1. alpha-quartz SiO₂ (P3₂21), substitutional iridium impurity at the silicon site, charge -3, spin 1, about C1 symmetry, nucleus: O with 2 Si at 1.61 Å, 3.37 Å from the atom with the most spin: PBEsol on HSE06 geometries (remark: the ground state is unsure) ¹⁷O A_iso -5.58 MHz, ¹⁷O anisotropic HFCC A_aniso (A∥ = A_iso + 2A_aniso) -0.77 MHz, ¹⁷O quadrupole coupling constant -5.47 MHz, ∫(ρ↑ − ρ↓) dV over the atom's Voronoi cell 0.024 electrons
2. monoclinic HfO₂, interstitial boron, charge 0, spin 1/2, about C1 symmetry, nucleus: O with 3 Hf at 2.01 to 2.11 Å, 2.63 Å from the atom with the most spin: HSE06 hybrid DFT (remark: this charge is never the stable one) ¹⁷O A_iso -13.5 MHz, ¹⁷O anisotropic HFCC A_aniso (A∥ = A_iso + 2A_aniso) -3.14 MHz, ¹⁷O quadrupole coupling constant 0.84 MHz, EFG asymmetry parameter η 0.73, ∫(ρ↑ − ρ↓) dV over the atom's Voronoi cell 0.025 electrons, s contribution to the site's PAW-sphere spin magnetisation 0.002 electrons